compound & symmetry & method & result \\
\hline
Sn2C & I4_1/amd & r2SCAN & density 6.35 g/cc; energy above the lowest-energy combination of other phases 867 meV/atom; cohesive energy E_c 3.84 eV atom⁻¹; density of states at the Fermi energy 0.29 per eV per atom \\
Fe3Ni & P63/mmc & r2SCAN & ΔE_f 0.05 eV atom⁻¹ \\